Calculated properties

LAK gives Se incorporated on the S sublattice in BH3S in Pmc21, No. 26 (1 in 12) (remark: doubtful: it includes the strain energy of another functional's geometry) an energy of substitution of 0.70 eV.
r²SCAN predicts that Zn incorporated on the Al sublattice in Cu2GaAlSe4 in I-42m, No. 121 (1 in 5) has an energy of substitution of 0.76 eV.
HSE06 gives Pd substituting for Ru in Ba2RuIrGa6 in Fm-3m (1 in 4) (remark: doubtful) an energy of substitution of -0.18 eV.
r²SCAN gives S incorporated on the O sublattice (site 1 of 2) in CaZn2TeO6 in R3, No. 146 (1 in 24) (remark: doubtful: the cell isn't fully relaxed) an energy of substitution of 2.80 eV.
r2SCAN+SOC predicts that Li incorporated on the Mg sublattice in Mg2Pt9Sb in P4/mmm, No. 123 (1 in 8) (remark: doubtful: it includes the strain energy of another functional's geometry) has an energy of substitution of 0.91 eV.
LDA predicts that Pb incorporated on the Al sublattice in Ga4AlAsSb4 in R3m, No. 160 (1 in 4) (remark: doubtful: it includes the strain energy of another functional's geometry) has an energy of substitution of 1.27 eV.
OFR2 gives As substituting for Si (9-fold site) in Nb5Si3 in Fmmm (1 in 12) (remark: doubtful: it includes the strain energy of another functional's geometry) an energy of substitution of 0.51 eV.
r2SCAN+SOC predicts that Hf incorporated on the Sc sublattice in ScNi2Ag in P4/mmm, No. 123 (1 in 8) (remark: doubtful: it includes the strain energy of another functional's geometry) has an energy of substitution of 0.52 eV.
PBEsol predicts that Mn substituting for Ru in Ta2W2Ru in I4/mmm (1 in 5) has an energy of substitution of 0.12 eV.
HSE06 gives Li incorporated on the Ag sublattice (next to 8 Ag, 2 In and 2 Sb) in Ag6InSb in P4/mmm, No. 123 (1 in 24) an energy of substitution of -0.72 eV.
r²SCAN gives S incorporated on the N sublattice (site 2 of 2) in Ta2WCN2 in P1, No. 1 (1 in 12) an energy of substitution of 3.41 eV.
PBEsol predicts that P incorporated on the B sublattice in AlB2-type ZrB2 (1 in 16) has an energy of substitution of 1.96 eV.
PBEsol predicts that Na incorporated on the Li sublattice (site 1 of 2) in Li2BeSiTe4 in I-4, No. 82 (1 in 8) has an energy of substitution of 0.46 eV.
MS0 predicts that In incorporated on the Al sublattice in CaAl2Se4 in Cccm, No. 66 (1 in 12) (remark: doubtful: it includes the strain energy of another functional's geometry) has an energy of substitution of 1.32 eV.
HSE06 predicts that Al incorporated on the Pt sublattice in MgPt2Zn2Ga2 in R-3m, No. 166 (1 in 8) has an energy of substitution of 2.38 eV.
HSE06 gives Sb substituting for Sn (4-fold site) in Sr2Ag4GaSn3 in C222 (1 in 9) (remark: doubtful: it includes the strain energy of another functional's geometry) an energy of substitution of -0.31 eV.
PBEsol predicts that Fe incorporated on the In sublattice (next to 2 N) in In5NAs4 in Imm2, No. 44 (1 in 15) (remark: doubtful: it relaxed to a cell whose proportions differ from the given one's by over 8%) has an energy of substitution of 1.72 eV.
HSE06 gives Li incorporated on the Ge sublattice (site 2 of 4) in Sn3Ge4S3Se4 in Cm, No. 8 (1 in 12) (remark: doubtful: it includes the strain energy of another functional's geometry) an energy of substitution of -2.12 eV.
HSE06 predicts that P substituting for O (site 1 of 3) in NaH3N2C2O3 in P21/m (1 in 12) has an energy of substitution of 3.75 eV.
PBEsol gives Ru incorporated on the Rh sublattice in TiVRhGa in F-43m, No. 216 (1 in 8) an energy of substitution of 0.42 eV.
OFR2 predicts that In incorporated on the Si sublattice in PuRu2Si2 in I4/mmm, No. 139 (1 in 10) (remark: doubtful: it includes the strain energy of another functional's geometry) has an energy of substitution of 2.47 eV.
AM05 predicts that Pb substituting for Al in Al2O3 in Pbcn (1 in 16) (remark: doubtful: it includes the strain energy of another functional's geometry) has an energy of substitution of 7.94 eV.
HSE06 predicts that S incorporated on the O sublattice in Hf3ZrO in Pm-3m, No. 221 (1 in 8) has an energy of substitution of 2.45 eV.
vdW-DF-cx gives Ag substituting for Ir (next to 4 Ir and 8 Ta) in Ta3WIr4 in Pmmm (1 in 16) (remark: doubtful: it includes the strain energy of another functional's geometry) an energy of substitution of 1.91 eV.
r²SCAN gives In incorporated on the Pb sublattice in SrCaPb in Pnma, No. 62 (1 in 8) an energy of substitution of 1.14 eV.
PBEsol predicts that Zn incorporated on the Au sublattice in B2 CsAu (1 in 16) (remark: doubtful) has an energy of substitution of 1.06 eV.
SevenNet-l3i5 (machine-learned potential) gives Ti incorporated on the Hf sublattice in c-Hf3N4 (1 in 12) an energy of substitution of 1.03 eV.
HSE06 gives Sr incorporated on the Ba sublattice in BaLaTi2O6 in P4/mmm, No. 123 (1 in 4) an energy of substitution of -0.09 eV.
mBEEF gives Ba incorporated on the Nb sublattice in AlB2-type NbB2 (1 in 8) (remark: doubtful: it includes the strain energy of another functional's geometry) an energy of substitution of 7.44 eV.
PBEsol predicts that S incorporated on the N sublattice (site 2 of 5) in Ga2Al4N5As in Cm, No. 8 (1 in 10) has an energy of substitution of 0.98 eV.
r²SCAN predicts that Ge incorporated on the In sublattice in 2H-InAs (1 in 18) (remark: doubtful) has an energy of substitution of 1.29 eV.
PET-OMAD-S+D3(BJ) (machine-learned potential) predicts that Sn incorporated on the Al sublattice (next to 4 As) in GaAl3P2As2 in P-4m2, No. 115 (1 in 12) has an energy of substitution of 0.82 eV.